Computed values

According to HSE06, an Ir interstitial defect in m-hafnium dioxide (charge +2, spin 1/2, about Ci symmetry, nucleus: Hf with 7 O at 2.04 to 2.25 Å and 1 Ir at 2.58 Å, 2.58 Å from the atom with the most spin, mean of 2 alike) (remark: hardly checked against measurements for such a metal; the isotropic part lacks core polarization) has an A_iso(¹⁷⁷Hf) of -4.00 MHz and a dipolar ¹⁷⁷Hf hyperfine coupling constant T (A∥ = a_iso + 2T) of 0.48 MHz.